Relaxed structures from a DFT study of C on O's site next to a vacancy of O in SiO2 (P3221)

They can include metastable forms and reference structures, such as a clean host or a free molecule. Learned potentials proposed many of the starting structures, and made any amorphous part.

A periodic cell (CO94Si48, charge +3, net moment 1 μB), relaxed in HSE06:
143
Lattice="-12.2981 4.2602 0 -2.4596 -12.7805 0 7.3788 4.2602 10.8321" pbc="T T T"
Si -6.051 -10.491 0.014
Si -8.488 -6.26 0.039
Si -13.404 -6.211 0.027
Si -11 -2.026 0.029
O -2.173 -6.152 0.432
O -11.822 2.812 0.449
O -4.585 -10.237 0.622
O -4.635 -1.88 0.581
O -9.536 -1.805 0.633
O -6.982 2.498 0.635
O -11.957 -5.959 0.685
O -7.041 -6.016 0.675
O -2.13 -10.979 1.161
O -9.512 -6.687 1.197
O -4.602 -6.747 1.23
O -12.014 -2.526 1.172
O -7.103 -2.543 1.183
O -4.552 1.725 1.174
O -9.455 1.851 1.155
C -1.915 -2.582 1.314
Si -1.215 -6.502 1.679
Si -10.922 2.186 1.671
Si -3.582 -10.711 1.795
Si -10.975 -6.488 1.848
Si -3.711 -2.358 1.788
Si -8.554 -2.248 1.834
Si -6.016 1.956 1.811
Si -6.072 -6.551 1.857
O 0.652 -3.434 2.171
O -6.546 0.568 2.431
O -1.654 0.68 2.425
O -11.473 -7.883 2.464
O -6.603 -7.941 2.464
O -1.693 -7.772 2.518
O -4.206 -3.698 2.488
O -9.131 -3.572 2.539
O -1.268 -5.169 2.609
Si -0.874 -3.631 2.622
O -3.365 -1.192 2.839
O -8.483 -1.095 2.946
O 1.357 -1.054 2.904
O -3.522 -9.607 2.964
O -10.911 -5.404 3.043
O -5.948 3.033 3.007
O -6.044 -5.468 3.05
Si -7.479 -8.604 3.642
Si -2.618 -8.459 3.639
Si -7.527 0.022 3.591
Si -2.558 0.019 3.572
Si -9.989 4.302 3.603
Si -9.903 -4.349 3.703
Si -5.126 -4.317 3.678
O -1.208 -3.018 4.05
O -3.608 1.034 4.237
O -8.429 1.199 4.204
O 1.356 1.191 4.209
O -3.587 -7.374 4.32
O -6.045 -3.133 4.257
O -8.427 -7.539 4.374
O -8.849 -5.007 4.713
O -10.773 -3.378 4.691
O -1.671 -9.093 4.787
O -4.166 -4.876 4.843
O -6.643 -0.629 4.785
O -1.637 -0.566 4.755
O -4.038 3.551 4.775
O -9.127 3.653 4.796
Si -1.162 -2.004 5.311
Si -6.081 -1.999 5.393
Si -3.697 2.128 5.416
Si -8.568 2.269 5.399
Si 1.325 2.294 5.372
Si -8.451 -6.366 5.466
Si -3.607 -6.252 5.474
O 0.305 -1.891 5.933
O -4.625 -1.752 6.023
O 2.791 2.482 6.008
Si 1.683 -6.928 6.09
O -7.014 -6.089 6.124
O -2.121 -6.014 6.057
O -9.497 -1.5 6.077
O -7.137 2.542 6.087
O -2.242 2.242 6.154
O 2.741 -2.565 6.54
O -2.163 -2.528 6.459
O -7.07 -2.528 6.584
O -4.723 1.677 6.559
O 0.33 1.795 6.561
O -7.052 6.056 6.637
O -4.544 -6.753 6.689
O 0.314 -6.656 6.779
Si -3.592 -2.275 7.141
Si 1.276 -2.32 7.153
Si -8.465 -2.093 7.188
Si -6.155 2.004 7.235
Si -1.085 2.025 7.238
Si 3.747 1.961 7.194
Si -6.01 -6.514 7.304
Si -1.211 -6.472 7.294
O 2.747 -7.694 7.438
O 0.74 -3.671 7.846
O -4.107 -3.612 7.849
O -1.676 -7.892 7.888
O -6.712 0.641 7.895
O -1.568 0.591 7.942
O 3.216 0.612 7.869
O -4.088 4.904 7.971
O -3.471 -1.112 8.279
O 1.305 -1.145 8.264
O 3.736 3.132 8.329
O -5.978 -5.352 8.426
O -5.998 3.135 8.377
O -1.095 3.138 8.376
O 3.918 -5.551 8.542
O -1.184 -5.36 8.451
Si 2.191 -8.482 8.896
Si -5.01 -4.217 9.045
Si -0.175 -4.248 9.042
Si 2.242 -0.049 8.975
Si -7.545 -0.009 9.109
Si -2.633 -0.026 9.079
Si -5.053 4.232 9.059
Si -0.141 4.27 9.053
O 1.286 1.071 9.643
O 1.396 -7.353 9.668
O 3.661 -3.246 9.683
O -5.92 -3.053 9.685
O -1.072 -3.076 9.686
O -3.552 1.131 9.662
O -1.059 5.412 9.695
O 5.825 3.713 9.845
O -5.982 5.383 9.772
O 3.155 -0.699 10.137
O 0.767 -4.878 10.19
O -4.029 -4.832 10.166
O -1.649 -0.599 10.207
O -6.541 -0.55 10.242
O -4.153 3.607 10.229
O 0.771 3.581 10.184
Si 6.418 2.453 10.672
Si 3.675 -2.075 10.791
Si 1.243 2.179 10.813
Si -1.059 6.57 10.819

A periodic cell (CO94Si48, charge +1, net moment 1 μB), relaxed in HSE06:
143
Lattice="-12.2981 4.2602 0 -2.4596 -12.7805 0 7.3788 4.2602 10.8321" pbc="T T T"
Si -6.062 -10.5 -0.001
Si -13.403 -6.261 0.033
Si -8.516 -6.231 0.049
Si -6.085 -2.054 0.006
Si -10.994 -2.027 0.01
O -2.158 -6.163 0.446
O -11.816 2.742 0.403
O -4.598 -10.251 0.609
O -9.531 -1.786 0.632
O -4.602 -1.821 0.608
O -7.006 2.476 0.632
O -11.974 -6.019 0.725
O -7.05 -6.004 0.673
O -2.159 -11.035 1.139
O -4.606 -6.758 1.201
O -9.496 -6.717 1.233
O -11.998 -2.497 1.182
O -7.086 -2.526 1.186
O -4.571 1.736 1.161
O -9.468 1.817 1.166
C -1.903 -2.571 1.332
Si -1.195 -6.473 1.705
Si -10.954 2.155 1.657
Si -3.606 -10.752 1.786
Si -6.067 -6.529 1.84
Si -3.633 -2.257 1.827
Si -8.544 -2.238 1.819
Si -6.028 1.966 1.809
Si -10.954 -6.508 1.872
O 0.631 -3.438 2.218
O -1.714 0.662 2.421
O -11.443 -7.893 2.516
O -6.603 -7.912 2.461
O -1.662 -7.775 2.515
O -9.127 -3.554 2.542
O -4.186 -3.63 2.477
O -6.546 0.589 2.459
O -1.269 -5.163 2.644
Si -0.942 -3.584 2.595
O -3.506 -9.615 2.922
O -8.468 -1.097 2.946
O 1.359 -1.048 2.868
O -6.001 -5.437 3.024
O -3.61 -1.091 2.954
O -5.961 3.067 2.979
O -10.893 -5.399 3.05
Si -7.505 -8.566 3.626
Si -2.603 -8.476 3.615
Si -5.075 -4.283 3.647
Si -7.52 0.013 3.608
Si -2.645 0.038 3.587
Si -9.999 4.281 3.61
Si -9.895 -4.334 3.705
O -1.226 -3.049 4.09
O -8.44 1.169 4.233
O -3.581 1.164 4.239
O 1.342 1.163 4.218
O -8.481 -7.487 4.31
O -3.569 -7.378 4.283
O -6.014 -3.144 4.29
O -8.83 -4.968 4.725
O -10.773 -3.38 4.706
O -1.698 -0.572 4.744
O -1.675 -9.12 4.768
O -4.111 -4.872 4.798
O -6.642 -0.643 4.802
O -9.144 3.622 4.807
O -4.103 3.639 4.798
Si -1.202 -1.999 5.308
Si -8.463 -6.355 5.446
Si -3.575 -6.25 5.432
Si -6.056 -2.005 5.414
Si -8.58 2.246 5.421
Si -3.635 2.24 5.435
Si 1.28 2.264 5.389
O 0.274 -1.855 5.933
O -2.091 -6.039 6.034
O 2.758 2.467 6.008
Si 1.69 -6.944 6.114
O -7.022 -6.138 6.11
O -4.631 -1.73 6.087
O -9.491 -1.516 6.092
O -2.185 2.448 6.091
O -7.144 2.503 6.102
O -2.173 -2.512 6.492
O -4.522 -6.732 6.642
O -7.067 -2.551 6.586
O 2.708 -2.569 6.553
O -4.675 1.723 6.556
O 0.299 1.771 6.567
O -7.077 6.062 6.599
O 0.325 -6.664 6.806
Si -3.59 -2.26 7.206
Si 1.238 -2.29 7.151
Si -8.454 -2.114 7.199
Si -6.109 1.997 7.228
Si -1.152 1.983 7.233
Si 3.731 1.958 7.181
Si -5.987 -6.557 7.272
Si -1.211 -6.481 7.299
O 2.756 -7.707 7.456
O -4.114 -3.644 7.836
O 0.702 -3.642 7.848
O -1.675 -7.892 7.9
O -6.652 0.627 7.903
O -1.634 0.604 7.902
O 3.224 0.602 7.859
O -3.989 4.82 7.905
O 1.299 -1.126 8.269
O 3.729 3.132 8.311
O -5.972 -5.392 8.393
O -1.198 -5.351 8.438
O -3.483 -1.168 8.386
O -5.976 3.136 8.359
O -1.083 3.114 8.38
O 3.946 -5.551 8.537
Si 2.195 -8.515 8.927
Si -5.014 -4.256 9.027
Si -0.2 -4.235 9.045
Si -2.585 -0.008 9.049
Si 2.252 -0.043 8.981
Si -5.007 4.24 9.011
Si -0.149 4.234 9.047
Si -7.497 -0.021 9.109
O -5.907 5.449 9.581
O 1.384 -7.366 9.658
O 3.709 -3.258 9.68
O -5.921 -3.091 9.679
O -1.091 -3.088 9.722
O -3.551 1.121 9.673
O 1.344 1.089 9.675
O -1.067 5.382 9.693
O 5.797 3.681 9.887
O 3.178 -0.723 10.111
O -4.047 -4.871 10.16
O 0.766 -4.889 10.162
O -6.521 -0.591 10.249
O -1.67 -0.596 10.241
O -4.151 3.615 10.218
O 0.789 3.593 10.192
Si 6.378 2.359 10.695
Si 3.703 -2.081 10.785
Si -1.085 6.531 10.821

A periodic cell (CO94Si48, net moment 2 μB), relaxed in HSE06:
143
Lattice="-12.2981 4.2602 0 -2.4596 -12.7805 0 7.3788 4.2602 10.8321" pbc="T T T"
Si -6.062 -10.525 0.006
Si -13.457 -6.279 0.005
Si -1.036 -2.004 0.024
Si -8.472 2.246 0
O -2.158 -6.116 0.518
O -11.822 2.633 0.485
O -4.602 -10.274 0.634
O -12.007 -6.014 0.65
O -7.067 -6.037 0.639
O -9.516 -1.777 0.632
O -4.535 -1.832 0.623
O -7.022 2.498 0.645
O -9.533 -6.738 1.143
O -2.16 -11.042 1.167
O -4.615 -6.73 1.199
O -11.993 -2.476 1.155
O -7.036 -2.462 1.163
O -9.456 1.755 1.185
O -4.582 1.779 1.197
C -1.893 -2.699 1.491
Si -1.174 -6.495 1.738
Si -10.928 2.093 1.727
Si -3.611 -10.769 1.807
Si -10.978 -6.486 1.798
Si -6.087 -6.531 1.822
Si -8.501 -2.244 1.796
Si -6.044 2.005 1.83
Si -3.628 -2.285 1.889
O 0.669 -3.486 2.343
O -11.46 -7.862 2.472
O -6.595 -7.923 2.45
O -1.65 -7.831 2.488
O -9.001 -3.624 2.455
O -4.276 -3.617 2.522
O -6.555 0.623 2.479
O -1.702 0.652 2.472
Si -0.902 -3.664 2.735
O -1.208 -5.249 2.765
O -3.516 -9.628 2.942
O -10.904 -5.352 2.939
O -8.452 -1.115 2.944
O 1.405 -1.068 2.902
O -6.072 -5.438 3.008
O -3.614 -1.084 2.981
O -6.007 3.122 2.991
Si -7.535 -8.511 3.625
Si -2.599 -8.489 3.611
Si -9.968 -4.224 3.599
Si -7.514 0.002 3.619
Si -2.647 0.035 3.626
Si -9.962 4.298 3.604
Si -5.171 -4.286 3.674
O -8.466 -7.354 4.244
O -10.917 -3.077 4.215
O -1.182 -3.121 4.225
O 1.397 1.173 4.246
O -3.559 -7.37 4.253
O -6.117 -3.17 4.335
O -8.451 1.146 4.252
O -3.561 1.18 4.284
O -1.677 -9.119 4.773
O -9.068 -4.862 4.778
O -4.194 -4.891 4.804
O -6.622 -0.645 4.799
O -1.708 -0.607 4.77
O -9.064 3.641 4.769
O -4.161 3.665 4.809
Si -3.638 -6.267 5.425
Si -8.547 -6.245 5.414
Si 1.319 -6.227 5.399
Si -1.196 -2.007 5.385
Si -8.549 2.259 5.412
Si 1.299 2.279 5.414
Si -6.108 -2.018 5.462
Si -3.643 2.285 5.455
O 0.273 -1.803 6.006
O -7.095 -6.013 6.072
O -2.188 -6.018 6.067
O -9.51 -1.853 6.077
O -4.628 -1.786 6.053
O -7.108 2.503 6.086
O -2.194 2.534 6.108
O 2.741 2.52 6.084
O 0.286 -6.742 6.545
O 2.729 -2.513 6.55
O 0.275 1.76 6.545
O -4.635 -6.789 6.577
O -2.171 -2.507 6.567
O -4.655 1.76 6.597
O -7.097 6.027 6.564
O -7.056 -2.5 6.671
Si -6.085 -6.53 7.219
Si -1.164 -6.516 7.205
Si -3.622 -2.272 7.218
Si 1.271 -2.267 7.185
Si -6.109 1.998 7.245
Si -1.16 2.006 7.228
Si 3.754 2 7.225
Si -8.535 -2.314 7.272
O -1.658 -7.908 7.846
O 0.767 -3.645 7.846
O 3.235 0.61 7.849
O -4.141 4.861 7.844
O 3.272 -7.954 7.939
O -4.131 -3.649 7.874
O -6.647 0.626 7.894
O -1.683 0.62 7.852
O 1.339 -1.13 8.328
O -5.99 -5.418 8.383
O -1.089 -5.411 8.378
O 3.793 -5.437 8.41
O -3.544 -1.146 8.372
O -6.02 3.12 8.401
O -1.037 3.096 8.41
O 3.833 3.095 8.406
Si -5.053 -4.285 9.035
Si -0.147 -4.275 9.017
Si -7.573 -0.032 9.041
Si -2.603 -0.01 9.016
Si 2.293 -0.02 8.997
Si -5.055 4.248 9.019
Si -0.09 4.24 9.03
Si 2.305 -8.562 9.081
O 1.372 -7.406 9.7
O 3.733 -3.196 9.676
O -5.983 -3.147 9.691
O -1.075 -3.135 9.671
O -3.536 1.12 9.68
O 1.381 1.119 9.673
O -5.954 5.414 9.67
O -1.024 5.37 9.693
O 3.219 -0.672 10.145
O -4.097 -4.911 10.176
O 0.792 -4.899 10.169
O -6.62 -0.648 10.189
O -1.649 -0.629 10.159
O -4.109 3.627 10.167
O 0.879 3.632 10.169
O 5.646 3.59 10.276
Si -1.141 -2.006 10.817
Si 3.722 -2.048 10.803
Si 1.365 2.245 10.828
Si -3.596 2.251 10.827

A periodic cell (CO94Si48, net moment 2 μB), relaxed in HSE06:
143
Lattice="-12.2981 4.2602 0 -2.4596 -12.7805 0 7.3788 4.2602 10.8321" pbc="T T T"
Si -3.64 -6.259 0.004
Si -6.085 -2 0.002
Si -8.545 2.264 0.011
Si -1.136 -1.99 0.08
O -4.683 -10.436 0.494
O -9.564 -1.75 0.642
O -7.091 2.537 0.638
O -12.087 -6.031 0.71
O -7.128 -6.016 0.654
O -2.191 -6.026 0.661
O -4.633 -1.769 0.661
O -11.963 2.399 0.727
Si -3.772 -11.721 0.91
O -2.237 -11.224 0.952
O -4.662 -6.762 1.143
O -9.597 -6.75 1.126
O -12.021 -2.503 1.138
O -7.104 -2.5 1.148
O -4.667 1.76 1.112
O -2.178 -2.57 1.179
O -9.494 1.747 1.206
Si -11.03 -6.524 1.821
Si -6.111 -6.525 1.798
Si -1.17 -6.53 1.802
Si -8.556 -2.255 1.796
Si -3.633 -2.294 1.816
Si -6.101 2.006 1.794
Si -10.939 1.948 1.877
O -6.619 -7.911 2.436
O -1.667 -7.919 2.447
O -4.168 -3.67 2.446
O -9.08 -3.634 2.439
O -6.62 0.622 2.429
O -1.679 0.575 2.4
O -11.51 -7.915 2.47
O -11.432 0.562 2.521
O -10.929 -5.408 2.979
O -6.029 -5.423 2.974
O -1.084 -5.404 2.956
O -3.55 -1.173 2.977
O 1.407 -1.173 3.018
O -8.468 -1.146 2.964
O -6.008 3.102 2.972
Si -2.615 -8.558 3.601
Si -7.531 -8.536 3.608
Si -9.991 -4.265 3.611
Si -5.088 -4.287 3.616
Si -0.148 -4.284 3.629
Si -7.525 -0.011 3.605
Si -2.6 -0.016 3.578
Si -9.962 4.244 3.645
O -3.527 -7.38 4.245
O -1.071 -3.111 4.232
O -3.519 1.128 4.24
O -8.466 -7.404 4.265
O -10.921 -3.132 4.273
O -6.014 -3.143 4.261
O -8.45 1.122 4.275
O 1.416 1.123 4.304
O -6.568 -0.634 4.745
O -1.634 -0.605 4.726
O -4.117 3.624 4.749
O -1.66 -9.156 4.776
O -9.038 -4.891 4.751
O -4.141 -4.894 4.771
O 0.729 -4.906 4.823
O -9.009 3.63 4.789
Si -8.527 -6.267 5.408
Si -3.601 -6.269 5.411
Si 1.291 -6.278 5.435
Si -6.071 -2.014 5.409
Si -1.122 -1.98 5.382
Si -8.508 2.244 5.431
Si -3.596 2.248 5.401
Si 1.327 2.258 5.444
O -7.064 -6.033 6.037
O -9.548 -1.732 6.049
O 0.335 -1.749 6.025
O -2.137 2.496 6.035
O -2.147 -6.021 6.054
O -4.62 -1.791 6.067
O -7.053 2.481 6.068
O 2.769 2.529 6.11
O -4.604 -6.771 6.571
O 0.301 -6.787 6.601
O -7.093 -2.492 6.56
O 2.779 -2.501 6.591
O -2.126 -2.449 6.551
O -4.594 1.777 6.58
O 0.314 1.768 6.6
O -7.066 6.04 6.581
Si -6.057 -6.505 7.204
Si -1.155 -6.508 7.229
Si -3.579 -2.254 7.209
Si -8.54 -2.224 7.204
Si 1.317 -2.238 7.208
Si -6.043 2.029 7.239
Si -1.149 2.014 7.218
Si 3.79 2.022 7.253
O -4.014 -3.668 7.848
O -1.692 -7.874 7.884
O 3.201 -7.845 7.859
O 0.772 -3.603 7.861
O -1.679 0.638 7.862
O 3.27 0.637 7.886
O -6.548 0.659 7.916
O -4.113 4.918 7.89
O -5.979 -5.351 8.327
O -1.095 -5.363 8.365
O 3.852 -5.359 8.353
O -3.536 -1.13 8.369
O 1.381 -1.111 8.359
O -1.095 3.137 8.375
O 3.891 3.112 8.438
O -5.995 3.182 8.367
Si 2.237 -8.405 9.034
Si -5.011 -4.245 8.976
Si -0.185 -4.204 9.009
Si -7.521 0.026 9.035
Si -2.623 0.027 9.016
Si 2.316 0.015 9.026
Si -5.073 4.32 9.038
Si -0.16 4.269 9.035
O 1.154 -7.287 9.504
O -5.908 -3.035 9.532
O -1.128 -3.059 9.631
O -3.562 1.177 9.643
O 3.824 -3.104 9.666
O 1.375 1.151 9.668
O -1.099 5.402 9.689
O -5.987 5.498 9.663
O -4.176 -4.888 10.198
O 0.724 -4.798 10.207
O -6.627 -0.619 10.211
O -1.707 -0.578 10.2
O 3.229 -0.615 10.195
O 0.776 3.641 10.189
O -4.17 3.67 10.207
C 5.724 3.973 10.502
Si 1.19 -6.238 10.742
Si -6.092 -2.025 10.775
Si -1.199 -1.972 10.823
Si -3.639 2.278 10.822

A periodic cell (CO94Si48, charge -1, net moment 1 μB), relaxed in HSE06:
143
Lattice="-12.2981 4.2602 0 -2.4596 -12.7805 0 7.3788 4.2602 10.8321" pbc="T T T"
Si -6.073 -2.019 0.005
Si -8.553 2.255 0.022
Si -1.167 -1.916 0.056
O -4.671 -10.424 0.502
O -2.194 -6.05 0.647
O -9.57 -1.742 0.636
O -7.096 2.535 0.641
O -12.088 -6.025 0.698
O -7.136 -6.015 0.663
O -4.63 -1.82 0.669
O -11.968 2.364 0.716
Si -3.781 -11.771 0.867
O -2.241 -11.197 0.974
O -9.605 -6.756 1.124
O -4.665 -6.764 1.129
O -12.021 -2.503 1.134
O -7.114 -2.516 1.135
O -4.666 1.739 1.079
O -2.136 -2.66 1.17
O -9.495 1.742 1.22
Si -11.044 -6.525 1.81
Si -6.105 -6.52 1.797
Si -1.173 -6.535 1.794
Si -8.56 -2.257 1.786
Si -3.57 -2.303 1.791
Si -6.083 1.995 1.775
Si -10.959 1.941 1.865
O -6.61 -7.898 2.45
O -1.66 -7.924 2.446
O -9.094 -3.633 2.426
O -6.613 0.619 2.422
O -1.616 0.652 2.441
O -11.522 -7.915 2.461
O -4.131 -3.657 2.472
O -11.42 0.552 2.535
O -1.092 -5.408 2.945
O -3.49 -1.159 2.934
O -10.935 -5.412 2.972
O -6.008 -5.411 2.962
O -8.46 -1.151 2.955
O 1.396 -1.18 3.015
O -5.987 3.092 2.956
Si -2.616 -8.564 3.593
Si -7.524 -8.545 3.608
Si -9.994 -4.27 3.603
Si -5.068 -4.277 3.615
Si -0.157 -4.287 3.622
Si -7.516 -0.016 3.597
Si -2.557 0.004 3.551
Si -9.971 4.235 3.635
O -3.514 -7.374 4.24
O -1.08 -3.119 4.231
O -3.516 1.107 4.249
O -8.469 -7.424 4.272
O -10.918 -3.139 4.274
O -6.012 -3.146 4.259
O -8.441 1.113 4.272
O 1.425 1.116 4.315
O -9.027 -4.905 4.725
O -6.563 -0.641 4.738
O -1.624 -0.604 4.728
O -4.11 3.611 4.747
O -1.664 -9.164 4.771
O -4.147 -4.899 4.786
O 0.709 -4.918 4.82
O -9.006 3.619 4.77
Si -8.531 -6.276 5.407
Si -3.604 -6.276 5.416
Si 1.288 -6.282 5.435
Si -6.082 -2.023 5.411
Si -1.128 -1.983 5.376
Si -8.506 2.24 5.423
Si -3.596 2.231 5.399
Si 1.333 2.257 5.447
O -7.066 -6.043 6.029
O 0.33 -1.77 6.026
O -9.554 -1.712 6.037
O -2.141 2.489 6.045
O -2.158 -6.025 6.074
O -4.635 -1.803 6.08
O -7.054 2.485 6.065
O 2.767 2.543 6.118
O -7.115 -2.503 6.546
O -2.134 -2.45 6.545
O -4.613 -6.798 6.56
O 0.289 -6.796 6.587
O 2.778 -2.506 6.58
O -4.6 1.775 6.58
O 0.315 1.766 6.599
O -7.077 6.046 6.573
Si -6.063 -6.514 7.201
Si -1.151 -6.512 7.24
Si -8.567 -2.253 7.201
Si -3.583 -2.26 7.213
Si 1.318 -2.249 7.206
Si -6.048 2.032 7.241
Si -1.146 2.011 7.222
Si 3.792 2.051 7.273
O 3.148 -7.867 7.805
O -1.692 -7.875 7.897
O -4.002 -3.672 7.863
O 0.785 -3.61 7.874
O -1.671 0.634 7.87
O 3.266 0.647 7.874
O -6.559 0.66 7.907
O -4.121 4.913 7.89
O -5.964 -5.352 8.308
O 3.851 -5.376 8.341
O 1.386 -1.112 8.346
O -1.087 -5.36 8.369
O -3.534 -1.128 8.364
O -1.087 3.131 8.38
O -6.002 3.185 8.367
O 3.89 3.121 8.456
Si -5.016 -4.247 8.982
Si -0.171 -4.212 9.025
Si -7.527 0.008 9.024
Si -2.623 0.026 9.019
Si 2.321 0.016 9.013
Si -5.097 4.343 9.045
Si -0.152 4.26 9.048
Si 2.284 -8.417 9.102
O 1.183 -7.23 9.44
O -5.893 -3.027 9.531
O -1.121 -3.057 9.629
O -3.56 1.18 9.64
O -6.004 5.517 9.649
O 3.814 -3.117 9.651
O 1.367 1.136 9.663
O -1.097 5.385 9.706
O -4.182 -4.901 10.199
O 0.719 -4.792 10.236
O -6.621 -0.619 10.196
O -1.713 -0.582 10.205
O 3.231 -0.627 10.178
O 0.784 3.625 10.197
O -4.182 3.672 10.201
C 5.696 3.983 10.531
Si 1.223 -6.252 10.724
Si -6.113 -2.032 10.784
Si -1.202 -1.977 10.825
Si 3.737 -2.012 10.819
Si -3.646 2.288 10.815
